CdZn<sub>3</sub>SSe<sub>3</sub> (#8) | r2SCAN | volume 23 Å³/atom
TlMnF<sub>6</sub> (#148), using the TlCoF<sub>6</sub> cell parameters | rMS-RPBEl (remark: doubtful: the result may owe much to the strain of another method's geometry) | net magnetization 0.3 Bohr magnetons per atom
YZrPtPd (#216) | PBEsol | E<sub>form</sub> -0.9 eV per atom
SrCaAu<sub>2</sub>Ag<sub>2</sub> (#12) | vdW-DF-cx | near-Fermi-level density of states (DOS, window half-width ≈ 0.4 eV) 0.346 states/eV per atom
Pt<sub>3</sub>Au<sub>2</sub> (#164), (11-20) plane strained biaxially by +3% | r2SCAN+rVV10 | near-Fermi-level density of states (DOS, window half-width ≈ 0.2 eV) 0.853 states/eV per atom
Sn<sub>3</sub>SeS<sub>5</sub> (#146), ε = -2.25% along [11-20], all other strain components zero | HSE06+D3(BJ) | computed band-gap energy 1.9 eV
Sn<sub>2</sub>Ge<sub>5</sub>Si (#156), -3% uniaxial strain parallel to [0001] | HISS | volume 24 Å³/atom
Mn<sub>4</sub>Pd (#139) | PET-OMat-S (machine-learned potential) (remark: not the ground state) | B<sub>0</sub> 53 GPa
Hg<sub>2</sub>InAlI<sub>4</sub> (#1), (001) plane strained biaxially by +0.75% | PBEsol | a-axis length 6.775 Å | b 6.885 Å | c-axis lattice parameter 7.316 Å | mass per unit volume 5.877 g/cm3 | average nearest-neighbour interatomic distance 2.753 Å | minimum distance from Al to its nearest neighbors 2.535 Å
CsCuCdS<sub>2</sub> (#67) | PET-OMat-S (machine-learned potential) | E<sub>form</sub> -0.7 eV per atom
MoW<sub>3</sub>N<sub>4</sub> (#38) | PBEsol (remark: without LO-TO splitting) | highest phonon wavenumber at q = 0 (without LO–TO splitting) 586 cm-1
Mo3W5 (Cmmm) | r2SCAN | mass per unit volume 15.86 g/cm3 | average nearest-neighbour interatomic distance 2.736 Å | a-axis length 6.327 Å | b 8.948 Å | c-axis lattice parameter 4.466 Å | average nearest-neighbor distance at the 8-coordinate Mo site 2.738 Å
LaCuTe (#187), using the LaPdTe cell parameters | r2SCAN | near-Fermi-level density of states (DOS, window half-width ≈ 0.2 eV) 0.234 states/eV per atom | mean magnitude of the group velocity on the Fermi surface 3.635 10⁵ m/s | orientationally averaged unscreened plasma frequency 1.789 eV | bare in-plane plasma frequency ω<sub>p</sub>,ab 1.852 eV | intraband plasma frequency ω<sub>p</sub> (E ∥ c) 1.656 eV | direction-averaged resistivity scaling figure of merit (ρ<sub>0λ</sub>) 68.89 10⁻¹⁶ Ω m²
Mg<sub>4</sub>HgS<sub>2</sub>Se<sub>3</sub> (#160), applied [11-20]–[0001] shear of +3.6% | r2SCAN | computed smallest direct gap 1.254 eV
Ag2HgSnSTe3 (Cm) | LDA (remark: doubtful: it includes the strain energy of another functional's geometry) | E<sub>form</sub> -0.1 eV per atom
Be<sub>2</sub>Zn<sub>5</sub>S<sub>4</sub>Se<sub>3</sub> (#160) | PBEsol | static relative permittivity 9
CaLaPt<sub>2</sub>Zn<sub>2</sub> (#164), using the SrLaPt<sub>2</sub>Zn<sub>2</sub> cell parameters | HSE06 | softest optical mode frequency at q = 0 (negative if unstable) 47.41 cm-1
Ba<sub>4</sub>CaSe<sub>5</sub> (#166) | PBEsol | a-axis length 4.533 Å | c-axis lattice parameter 55.65 Å | mass per unit volume 4.951 g/cm3 | average nearest-neighbour interatomic distance 3.190 Å | minimum distance from Se to its nearest neighbors 3.049 Å | longest Se bond length in the first coordination shell 3.251 Å
Pd3Pt3Cu2 (Immm) | r2SCAN | volume 14 Å³/atom
α-TiPt, (001) plane strained biaxially by -1% | SCAN+rVV10 | near-Fermi-level density of states (DOS, window half-width ≈ 0.2 eV) 0.768 states/eV per atom | mean magnitude of the group velocity on the Fermi surface 3.944 10⁵ m/s | E(ε) − E(0) 4.143 meV atom⁻¹ | average in-plane stress (tensile positive) -4.787 GPa
Hf<sub>3</sub>P<sub>4</sub> (#220) | PBEsol | near-Fermi-level density of states (DOS, window half-width ≈ 0.4 eV) 0.200 states/eV per atom | Hill-averaged shear modulus G<sub>H</sub> 87.31 GPa | E<sub>Hill</sub> 218.8 GPa | C11 270.8 GPa | C12 86.14 GPa | C44 84.12 GPa
Li3Ti3Ir3SnSi2 (Imm2) | r2SCAN (remark: doubtful) | electron effective mass m* 0.77 m_0
Lu<sub>2</sub>TeS (#160) | r2SCAN+SOC (remark: doubtful: the average over energy may be far from the value at the Fermi level itself, and can even change the other way) | near-Fermi-level density of states (DOS, window half-width ≈ 0.2 eV) 0.137 states/eV per atom
Sc<sub>2</sub>NaCuO<sub>4</sub> (#166), SL with (m, n) = (2, 2) | PBEsol | volume 13 Å³/atom